Simulation summary

crystal, space group, theory, reciprocal of the direction-averaged inverse hole effective mass [m_e]
Al4SeS5, Cm, LMBJ, 0.951